First-principles data

Ca1 I4 Li2 in C2/m by HSE06 hybrid DFT (remark: doubtful) => mean electron mass 0.74 electron masses
B2 Ir5 Mg2 Zn1 in P4/mbm, palladium substituting for iridium (14-fold site), 1 out of 20 by PET-OMat-S (machine-learned potential) => substitution energy -0.44 eV
Ga1 Se1 Zr1 in P4/nmm, (100) facet, 9.1 Å thick film by HSE06 hybrid DFT => density of states within about 0.2 eV of the Fermi level 0.459 states/eV per atom
ordered Sc0.5Al0.5N, thin (001)-oriented layer, thickness ≈ 8 Å, indexed as {100} in the underlying cubic cell, Y substituted for the outermost Sc by HSE06 hybrid DFT => electron affinity 1.62 eV
TlOCl (thallium oxychloride) in Pmmn, freestanding sheet, thickness 1 layer by DFT-LDA => electron affinity 6.48 eV
F3 In1 Mn1 in Ama2 by HSE06 hybrid DFT (remark: not the ground state) => net moment 1.00 μB per atom
ordered Ta0.25Nb0.75O2 in Immm by DFT (PBEsol) => energy of formation -2.61 eV per atom
ordered NbAs0.125P0.875 in Amm2, sulfur substituting for phosphorus (site 4 of 5), 1 out of 14 by r2SCAN meta-GGA => density of states within about 0.4 eV of the Fermi level 0.271 states/eV per atom